First-principles data

| Formula | Space group | Case | Method | Remark | Result |
|---|---|---|---|---|---|
| PbCd3Se4 | Cm | - | PET-OMAD-S (machine-learned potential) | - | min. optical phonon freq. at Γ (imag. as negative) 28.27 cm-1 |
| La2Al2S | R-3m | - | r2SCAN | - | density ρ 4.686 g/cm^3; mean nearest-neighbour distance 2.821 Å; lattice parameter along the a axis 4.351 Å; unit-cell parameter c 23.59 Å; average distance from the S site to its 6 nearest neighbors 3.015 Å |
| Pt2Au3 | R-3m | -1% (0001) biaxial strain | r2SCAN | without LO-TO splitting | highest phonon wavenumber at q = 0 (without LO–TO splitting) 156 cm-1 |
| Y2Ni2Te | P-6m2 | biaxially strained by +2% in the (0001) plane, cell otherwise fixed | v2-sregTM | - | N(E) within ~0.2 eV of E_F 1.166 states/eV per atom |
| Cu2Al | I4/mmm | - | r2SCAN | - | density ρ 6.929 g/cm^3; mean nearest-neighbour distance 2.522 Å; lattice parameter along the a axis 3.016 Å; unit-cell parameter c 8.117 Å; average distance from the Cu site to its 14 nearest neighbors 2.691 Å |
| Zr3Ni2Ga | P4/mmm | - | r2SCAN | - | density ρ 7.455 g/cm^3; mean nearest-neighbour distance 2.779 Å; lattice parameter along the a axis 3.113 Å; unit-cell parameter c 10.59 Å; mean first-shell distance ⟨R⟩ for the Zr site 2.963 Å |
| SnGe5 | Imm2 | +4.5% (010) biaxial strain | PBEsol | - | min. optical phonon freq. at Γ (imag. as negative) 61.38 cm-1 |
| Ba3FeBi2O9 | P-3m1 | +4.5% shear strain between [11-20] and [1-100] | HISS | - | N(E) within ~0.4 eV of E_F 0.058 states/eV per atom; spin polarization near E_F -37.64 %; max. atomic spin moment m_s 4.171 Bohr magnetons; E_strained − E_unstrained 7.616 meV/atom; shear stress 3.729 GPa |
| NaLi2SeCl | I4mm | - | HSE06 | - | calculated E_g^dir 3.694 eV |
| Zr2SnS6 | C2/m | - | HSE06 | - | calculated energy band gap 1.52 eV |
| RbAuSe | Cmcm | in the unit cell of CsAuSe | MS2 | - | reciprocal of the direction-averaged inverse hole effective mass 0.990 m_0 |
| zinc germanium nitride | R-3m | - | SevenNet-l3i5 (machine-learned potential) | - | heat of formation 0.23 eV/atom |
| Pb2CdSSe2 | Imm2 | - | r²SCAN+SOC | doubtful | reciprocal of the direction-averaged inverse hole effective mass 0.302 m_0 |
| TiV3C2 | P3m1 | - | LDA | - | atomic volume 10.8 A^3/atom |
| BaCu2GeS4 | P3121 | pressurized to 2 GPa | r2SCAN | - | ΔV/V_0 -2.879 % |
| Nb3CuAu2Zn6 | Cmmm | - | LDA | doubtful: it includes the strain energy of another functional's geometry | heat of formation -0.13 eV/atom |